| Crystal | Space group | System | Theory | Remark | Result |
|---|---|---|---|---|---|
| hafnium dioxide | #29 | N-for-O substitution, O site with Hf coordination number 3 and average bond distance 2.10 Å, supercell moment 1 μB for charge +4, 0 μB for charge +3 | DD-r2SCAN | it has rearranged away from the named sites; one charge is never the lowest (negative U); such values missed their lab check | vertical emission energy if radiative (electron capture at charge +4) 4.08 eV; vertical photoionization energy (hole release from charge +4) 2.79 eV |
| elemental silicon | - | pair made of Te on a lattice site and Sn on a lattice site, total magnetization (μB): 0 for q = +2, 1 for q = +1 | r²SCAN | depends on the cell's size; such energies were too low in their lab check | vertical emission energy if radiative (electron capture at charge +2) 0.32 eV; vertical photoionization energy (electron release from charge +1) 0.37 eV; vertical emission energy if radiative (hole capture at charge +1) 0.40 eV; vertical photoionization energy (hole release from charge +2) 0.46 eV |
| gallium(III) nitride | - | pair made of the N vacancy and a Fe-for-Ga substitution, total magnetization (μB): 4 for q = +2, 5 for q = +1 | HSE06 | such energies were too low in their lab check | vertical emission energy if radiative (electron capture at charge +2) 1.42 eV; vertical photoionization energy (hole release from charge +2) 1.79 eV |
| alpha-aluminium oxide | #167 | interstitial Cu atom, total magnetization (μB): 1 for q = +2, 0 for q = +1 | HSE06 | such energies were too low in their lab check | vertical emission energy if radiative (electron capture at charge +2) 3.77 eV; vertical photoionization energy (electron release from charge +1) 6.74 eV; vertical emission energy if radiative (hole capture at charge +1) 1.37 eV; vertical photoionization energy (hole release from charge +2) 4.34 eV |
| monoclinic zirconium oxide | #14 | As-for-O substitution, O site with Zr coordination number 4 and average bond distance 2.21 Å, supercell moment 1 μB for charge +4, 0 μB for charge +3 | HISS | it has rearranged away from the named sites; one charge is never the lowest (negative U); such values missed their lab check | vertical emission energy if radiative (electron capture at charge +4) 3.04 eV; vertical photoionization energy (electron release from charge +3) 4.93 eV |
| rutile titania | - | Tc-for-Ti substitution, total magnetization (μB): 2 for q = +1, 3 for q = 0 | DD-r2SCAN | depends on the cell's size; the host also self-traps holes; such values missed their lab check | vertical emission energy if radiative (hole capture at charge 0) 0.59 eV; vertical photoionization energy (hole release from charge +1) 2.38 eV |